DFT results

Calculations on Si: the Si(001) surface with 1 C, 1 O and 2 H added, structure 5e85c0 with our DFT code (PBEsol) yield a total energy change from the initial state of -0.39 eV.

Calculations on SrN2 (space group I4/mmm) with r2SCAN yield a largest atomic magnetic moment of 0.27 Bohr magnetons, a magnetic polarization J of 0.00 T, an absolute value of the spin polarization at EF of 0.0 % and a FM stabilisation energy against the most favourable competing order of -65 meV per magnetic atom.

With r2SCAN, we obtain for the (101) surface of RhPtGe (space group Pnma) a surface energy σ of 1.80 J/m².

Calculations on the (100) surface of LiNi2P2 (space group I4/mmm) (no spin) with PBE yield a surface energy σ of 0.98 J/m².

With r2SCAN, we obtain for beta-PrZnPO a ρ_calc of 5.79 g/cm³ and an energy relative to competing phases of -100 meV atom⁻¹.

With r2SCAN+rVV10, we obtain for BeTiN2 (space group P-3m1) a formation energy per atom of -1.32 eV atom⁻¹.

Calculations on Na2ThP2 (space group P-3m1) with r2SCAN yield a ρ_calc of 4.59 g/cm³, an energy relative to competing phases of -38 meV atom⁻¹ and an energy of cohesion of 4.02 eV atom⁻¹.

Calculations on BaAg2GeS4 (space group I-42m) with r2SCAN yield a formation energy per atom of -0.93 eV atom⁻¹.

With HSE06, we obtain for Ruddlesden-Popper SrLa2Al2O7 (space group I4/mmm) a computed direct gap Eg^dir of 4.68 eV.

Calculations on Na-doped SnSe (10^18.8 cm⁻³) grown at 400 °C with an anion share of 1 with VASP (PBEsol with hybrid band edges) (remark: in holes, at the solubility limit) yield a log10 doping limit (cm⁻³) of 19.78.

Calculations on Na2ZrP2 (space group P-3m1) with r2SCAN yield an atomic volume of 21.2 A^3/atom.

With r2SCAN, we obtain for La3Mg3Ni2Al (space group P-62m) a formation energy per atom of -0.22 eV atom⁻¹.